| formula | space group | functional | result |
|---|---|---|---|
| CdIn4Sb4Se | R3m | PBEsol | energy of formation -0.16 eV/atom |
| NbWRhCu | Pmm2 | HISS | calculated band gap 0.00 eV |